DFT results

antipolar Pbca Hf<sub>0.5</sub>Zr<sub>0.5</sub>O<sub>2</sub> co-doped with 6.25% Ga and 6.25% Sc on the cation sublattice and charge-compensated by 3.12% vacancies on the O sublattice, stress-free, one quasi-random Hf14Zr14Ga2Sc2O62 cell; HSE06 on r2SCAN+rVV10 geometries (remark: not checked against measurements; a more distorted form of the stress-free polar phase is lower); energy above the polar orthorhombic phase (Pca2_1): -0.3 meV per formula unit
a-InGaZnO<sub>4</sub> obtained at a quenching rate of 3 K ps⁻¹, metal atom (of those within 4 Å) whose 1s level changes most at an O vacancy (charge +2); r2SCAN ΔSCF (remark: not checked against measurements; a learned potential made the glass; without the cell's charged background, about 0.2 eV higher per unit of positive charge; some sites include a lasting rearrangement of the glass); In 3d XPS binding-energy shift from the element's average in the defect-free film (mean over 11 In-occupied sites): 0.31 eV; lowest shift in In 3d core-electron binding energy (ΔCEBE) among 11 indium sites, measured from the indium mean in the defect-free film: -0.02 eV; shift in In 3d core-electron binding energy (ΔCEBE) from the In average of the film without defects, maximum of 11 indium sites: 0.94 eV; mean In 3d core-level binding-energy shift over the 3 sites bonded to 4 O (relative to the In mean in the defect-free film): 0.51 eV; mean In 3d core-level binding-energy shift over the 6 sites bonded to 5 O (relative to the In mean in the defect-free film): 0.22 eV; Zn 2p XPS binding-energy shift from the element's average in the defect-free film (mean over 11 Zn-occupied sites): 0.73 eV
Si(110) with H termination away from the reaction site, reaction AsH2C(CH3)3(g) → AsHC(CH3)3* + H* (dissociative adsorption) at two top atoms that surface each other across a trough (bare Si and bare Si), 1.25 nm² cell; rev-vdW-DF2//r2SCAN+rVV10 (remark: r2SCAN+rVV10 missed its lab check on barriers; the saddle covers only part of the step); barrier height with respect to the start of the path: 0.21 eV; ΔE‡ measured from the infinitely separated reactants: -0.80 eV; activation energy of the reverse reaction: 1.83 eV
gaseous Ru(O2CH), name: (formato)ruthenium; ωB97M-V//ωB97X-D3(BJ); Ru 5s weight in the excess-electron MO of the relaxed anion: 77 %; O 2p weight in the excess-electron MO of the relaxed anion: 5 %; proportion of the additional electron's orbital in the relaxed negative ion not described by the free atoms' occupied shells: 14 %; root-mean-square radius of the excess electron's orbital at the optimized anion geometry: 2.3 angstrom
the gas-phase reaction Hf(CH3O)(MeCp)2(CH3) + B(OH)(OSiH3)2 → Hf(OB(OSiH3)2)(CH3O)(MeCp)(CH3) + MeCpH, second reactant: a molecular model of boron's hydroxyl; surface modeled: silica; MeCpH: 1-methylcyclopentadiene; PW6B95-D3(BJ)//ωB97X-D3(BJ) (remark: not checked against measurements); ΔH<sub>r</sub>(T = 298 K): -9.3 kJ mol⁻¹
β-Si<sub>3</sub>N<sub>4</sub>(0001) (NH<sub>2</sub>: 6.0 nm⁻², NH: 6.0 nm⁻²), band of the wag of NH2 bonded to Hf and Si (mixed with the twist of NH2 bonded to Hf and Si; the highest in wavenumber of 3 such; one mode per cell) at the reacting site before the step N-HfCl3* + NH3 → N-HfCl2(NH2)* + HCl (earlier: HfCl4 binds at N-H and loses Cl as HCl), 1.5 nm² cell; r2SCAN+rVV10 (remark: such values missed their lab check in r2SCAN+rVV10); vibrational frequency in the harmonic approximation: 950 cm⁻¹
Pca2_1 HfO<sub>2</sub>:(Al,Gd) with 3.12% Al and 3.12% Gd on the cation sublattice and 1.56% charge-compensating V_O on the O sublattice, stress-free, one quasi-random Hf30AlGdO63 cell, uniform polarization reversal with oxygen crossing the cation planes, through Pbcm; r2SCAN (remark: the same calculation in r2SCAN+rVV10 missed its lab check; real films switch at far lower fields); E<sub>c</sub> (intrinsic, max. path slope, forward): 16.3 MV/cm; intrinsic coercive field from the maximum slope of the switching path, backward: 15.9 MV/cm
amorphous In-Ga-Zn oxide (In:Ga:Zn = 2:2:1), O atom (bonded to 4 In; to 4 In and 1 Ga without the defect; 2.98 Å from the defect) at interstitial H (charge -1; as a hydroxyl; nearest metals Zn at 2.6 Å, In at 2.7 Å, In at 2.8 Å, In at 3.0 Å and Ga at 3.2 Å); r2SCAN (remark: such values missed their lab check; a learned potential made the glass; metals trap two of the electrons, and in HSE06 such forms are almost never as stable as charge +1; includes a lasting rearrangement of the glass); ¹⁷O QCC (C_Q): 4.95 MHz; EFG asymmetry parameter η: 0.45
Ba/Nb co-substituted Pca2₁ ZrO<sub>2</sub> (Ba on 3.12% of cation sites, Nb on 6.25% of cation sites), stress-free, one quasi-random Zr29Nb2BaO64 cell; r2SCAN+rVV10; density (ρ): 6.051 g/cm3; effective polar optical phonon frequency: 292 cm⁻¹
bare (101)-oriented anatase TiO<sub>2</sub> substrate, ordered monolayer of the carboxylic acid C19H38O2 (R-COOH → RCOO* + H*, R = octadecyl, H* on a surface anion), 5.17 molecules per nm², 2 per cell; rev-vdW-DF2 (remark: this kind of calculation missed its lab check; such changes were mostly too negative); work function change upon coating (vacuum level shift, no band bending): -0.98 eV
free-standing Janus MoSSe ML (2H) containing S at one Se site; HSE06 (remark: such sites, shapes and spins missed their lab check); total spin moment, charge state 0: 0.0 μ_B
TaBr<sub>2</sub>_ads → TaBr_ads + Br_ads on silicon-terminated TaSi<sub>2</sub>(10-12); optB88-vdW//rev-vdW-DF2 (remark: the same calculation in rev-vdW-DF2 missed its lab check); reaction barrier measured from the adsorbed reactant: 0.23 eV
amorphous HfO2 with 6.7 OH per nm², reaction O-[C3H7Cl2Si]* + HfCp(NMe2)3 → O-Hf(C5H5)(NMe2)2* + [C3H7Cl2Si]NMe2* (HfCp(NMe2)3 = (cyclopentadienyl)tris(dimethylamido)hafnium) at a full inhibitor layer of trichloro(propyl)silane (bound by Si(nPr)Cl3 + H* → SiC3H7Cl2* + HCl; 2.5 per nm²), less one molecule per cell,, 1.19 nm² cell; ωB97M-V//r2SCAN+rVV10 (remark: not checked against measurements; one patch of a glass that a learned potential made; other bonds change too); reaction energy before product desorption, relative to the separated reactants: -1.15 eV
SiOₓ glass (x = 1.5, simulated as Si<sub>44</sub>O<sub>66</sub>), reaction Si-Si + HF → Si-F + H-Si of one molecule with one Si-Si bond, at one 2.33 Å bond picked for a low transition state, with the attacked Si bonded to 2 O and 2 Si, and the leaving Si to 2 O and 2 Si at angles of 101°, 111° and 122° to the bond; transition-state theory on r2SCAN+rVV10 (remark: not checked against measurements; the glass is a bond-switching model; the highest of 2 saddles; no tunnelling or back reaction); log10 of the pre-exponential factor in s⁻¹ at 25 °C, including the zero-point contribution: 14.3; decadic logarithm of the rate coefficient in s⁻¹ for a molecule in the site neighbouring the bond at 400 °C: 5.8; lg r at 400 °C (reaction frequency r per bond in s⁻¹, gas uptake equilibrated at 1 bar): 2.3; log10 of the pre-exponential factor in s⁻¹ at 400 °C, including the zero-point contribution: 13.1; decadic logarithm of the rate coefficient in s⁻¹ for a molecule in the site neighbouring the bond at 900 °C: 8.5; lg r at 900 °C (reaction frequency r per bond in s⁻¹, gas uptake equilibrated at 1 bar): 4.0
bilayer of a-Al<sub>2</sub>O<sub>3</sub> on top of a-InGaZn<sub>4</sub>O<sub>7</sub>, O atom (bonded to 1 H at 0.98 Å, 1 Al at 1.92 Å and 1 Zn at 2.07 Å; bonded to the added H; 0.1 Å into the amorphous InGaZn4O7 from the interface) at C on O's site with added H (charge +4; spin moment 1 μB; 1.6 Å into the amorphous InGaZn4O7 from the interface) in a stack; HSE06 ΔSCF (remark: atoms' shifts narrowly missed their lab check; one small model of the interface; the mean of any spin-split line; includes a wider rearrangement of the stack; a lower structure may be missing); O 1s core-level shift relative to the same atom in the defect-free structure: 2.28 eV
clean Ir(111), Si atom (in Cl2Si; bonded to 2 Cl, and to 3 Ir of the surface) of reacted SiH2Cl2 (split into Cl2Si (on Ir) and 2 × H (on Ir)), coverage 0.98 per nm²; r2SCAN ΔSCF on r2SCAN+rVV10 geometries (remark: its lab check passed, but had no case like this; other products may be lower); Si 2p3/2 core-level binding energy (CLBE, Fermi-level reference, aligned to one measured peak): 100.67 eV